Ir3Ge in I4/mcm, point defect V_Ge^{0}, 32-atom cell by hybrid DFT (HSE06) => density of states within about 0.4 eV of the Fermi energy 0.508 states/eV per atom
delta′-Ti2N, vanadium-for-Ti substitution, 25% V by HSEsol => density of states within about 0.4 eV of the Fermi energy 0.341 states/eV per atom
PtRh2YB in P2/m by SG4 => density of states within about 0.4 eV of the Fermi energy 0.151 states/eV per atom
Nb4MoW3B4 in Cm by TM => density of states within about 0.4 eV of the Fermi energy 0.318 states/eV per atom
NiMoSrP2 in I-4m2 by DFT (LDA) => density of states within about 0.4 eV of the Fermi energy 0.516 states/eV per atom
Zr5Si3N in P-31m, point defect V_N^{0}, 54-atom cell by DFT (r2SCAN) => density of states within about 0.4 eV of the Fermi energy 0.443 states/eV per atom
Ga4YbMg in P-6m2, point defect Sr_Yb, 1 in 6 by r2SCAN-L (remark: doubtful) => density of states within about 0.4 eV of the Fermi energy 0.195 states/eV per atom
Ta4Nb3C7 in R-3m, Ti substituting for Ta (site 1 of 2), 8.33% Ti by r2SCAN+SOC => density of states within about 0.4 eV of the Fermi energy 0.319 states/eV per atom